DFT results

According to MACE-MPA-0 (machine-learned potential), Tl3AsSeS2 (Cm, monoclinic) (remark: doubtful: the cell and its end members may not have kept one structure) has an alloy formation enthalpy from the R3m parent compounds Tl3AsSe3 and Tl3AsS3 of 2.077 meV per atom.